We ran transition-state theory on r²SCAN+rVV10 on the reaction O-[C3H9Si]* + Ru(acac)3 → O-Ru(acac)2* + [C3H9Si]acac (Ru(acac)3 = tris(acetylacetonato)ruthenium) at a full inhibitor layer of (dimethylamino)trimethylsilane (bound by SiMe3(NMe2) + H* → SiC3H9* + C2H7N; 0.7 per nm²) on model SiOCH: methylated a-SiO2, 2.8 Si-CH3 nm⁻², 1.4 OH nm⁻² (in-plane cell area 1.45 nm², pressure of the gas 10 Pa) (remark: not checked against measurements; a higher saddle may lie on the way; crowded by its periodic images; from a constrained structure, not a true saddle; one patch of a glass that a learned potential made; the slab may have a lower form; with estimated vibrations) and found that its log10 of the net rate per site in s⁻¹ at 150 °C, for this reaction in the absence of competing ones is -25.4, its log10 of the net rate per site in s⁻¹ at 250 °C, for this reaction in the absence of competing ones is -21.6 and its log10 of the net rate per site in s⁻¹ at 350 °C, for this reaction in the absence of competing ones is -18.9.